DFT results

[r²SCAN+rVV10] isolated Fe atom on defective free-standing ML InSe (one V_Se, upper face), at the saddle point for penetration through the sheet: sheet deformation energy = 1.07 eV
[rev-vdW-DF2] Al(CH₃CH(CH₃)O)Cl₂ adsorbed on the aluminum-terminated (110) surface of γ-phase TiAl: ΔZPE_ads = 0.01 eV, net Bader charge of the adsorbate = -1.19 e, work function change upon adsorption at one adsorbate per 1.37 nm² = 0.10 eV, maximum harmonic vibrational wavenumber of the adsorbate = 3022 cm^-1
[HSE06 hybrid DFT] N_O defect in amorphous InGaZnO₄, at an O site with original In–O bond lengths of 2.05, 2.06 and 2.12 Å (remark: a learned potential made the glass; not checked against measurements, and a related check on crystals missed; one site in one model; includes a lasting rearrangement of the glass): (+/−) thermodynamic transition level above the valence band edge = 1.51 eV
[r²SCAN+rVV10 on rescaled r²SCAN geometries] rhodium silicide [Pnma], O at an interstitial site, O at its most stable position, relative to O₂ gas (remark: not checked against measurements): dissolution energy neglecting zero-point vibrations = 0.19 eV, dissolution energy with r2SCAN zero-point correction = 0.22 eV
[r2SCAN meta-GGA] AlMg₃Pt₂ [Fd-3m], DFT-r2SCAN optimised crystal structure: ρλ at constant λ = 17.9 ×10⁻¹⁶ Ω m²
[r²SCAN-D4//ωB97X-D3(BJ)] dissociative attachment of a free electron to SiOBr (gas phase, products SiBr⁻ and O) (remark: not checked against measurements): reaction threshold energy from thermochemistry at 0 K = 4.34 eV
[transition-state theory on optB88-vdW//r²SCAN+rVV10] clean W(110), reaction Hf(NO3)4 → HfN4O12* (with its ring open) at a full inhibitor layer of acetic acid (bound by AcOH → C2H3O2* + ½ H2; 7.4 per nm²), lateral cell area 1.48 nm², under 10 Pa of gas (remark: not checked against measurements; a higher saddle may lie on the way; an unconfirmed saddle; its electronic state is in doubt; other bonds change too; the adsorbed precursor is ionized, so this holds only at about one per cell; the inhibitors move aside, over an unknown barrier; with estimated vibrations): log10 of the site-normalized net reaction rate in s⁻¹ at 150 °C, with competing channels neglected = 4.1, log10 of the site-normalized net reaction rate in s⁻¹ at 250 °C, with competing channels neglected = 4.0, log10 of the site-normalized net reaction rate in s⁻¹ at 350 °C, with competing channels neglected = 3.5
[r²SCAN-D4//ωB97X-D3(BJ)] the gas-phase ion-pair formation e⁻ + ZrPhCl3 → ZrCl3⁻ + Ph⁺ + e⁻ (remark: not checked against measurements; a ground state's spin is unsure): reaction threshold energy from thermochemistry at 0 K = 10.21 eV
[r²SCAN on r²SCAN+rVV10 geometries] clean Cu(111), surface Cu atom (bonded to 9 Cu, and to Cl of the adsorbate; level with the adsorbate-free surface's top heavy atom; one of 9 alike) beside reacted AsCl3 (split into As (on Cu) and 3 × Cl (on Cu)), adsorbed at an areal density of 1.14/nm² (remark: other products may be lower): ground-state q_Bader(Cu) = 0.14 e, Cu Bader charge (core-hole state, incl. hole charge) = 0.64 e, range of initial-state Cu 2p3/2 core-level shifts among like atoms (max − min) = 0.17 eV
[r²SCAN-D4/SMD//B3LYP-D4] the aqueous cleavage of the Ga-P bond of Ga(OH)2(H2O)-PH2 (a cluster model of GaP) by HF, 6 further explicit waters, etchant at 1 mol/L, an alternative to the lowest path found, a path on which the metal first binds the new group (remark: this method missed its lab check; the metal has fewer neighbors than in many solids, so may react far more easily than its film; the metal may hold too few waters; ωB97M-V's barriers on metals are below measured ones): free energy of activation ΔG_act (25 °C, max. rise from reactants or any prior minimum) = 65.4 kJ/mol
[PBEsol ΔSCF on r²SCAN+rVV10 geometries] Cl/Si(100)-(2×1) (1 ML, one Cl per dimer atom), Si atom (in SiH3; bonded to 3 H, and to Cl of the surface) of reacted Si2H6 (split into ClH3Si (with Cl from the slab, with no bond to the surface) and SiH3 (on Si)), adsorbed at an areal density of 0.85/nm² (remark: not checked against measurements; other products may be lower): Si 2p3/2 binding energy shift relative to Si bonded to 3 H and Si in gas-phase Si₂H₆ = 0.05 eV
[ωB97M-V//r²SCAN+rVV10] hydroxylated m-ZrO₂(-111), bridging OH coverage 4.5 nm⁻², reaction Ru(tmm)(CO)3 → Ru(tmm)(CO)2* + CO (Ru(tmm)(CO)3 = tricarbonyl(trimethylenemethane)ruthenium) at a full inhibitor layer of 3-hexyne (bound by hexyne + H* → C6H11*; 3.0 per nm²), simulation cell cross-section 1.33 nm² (remark: not checked against measurements; from a constrained structure, not a true saddle): ETS − E(separated reactants) = 3.75 eV, activation energy from the adsorbed state = 4.27 eV, shift of the transition-state energy by the inhibitor, inhibited less uninhibited surface, each at its best site = 3.06 eV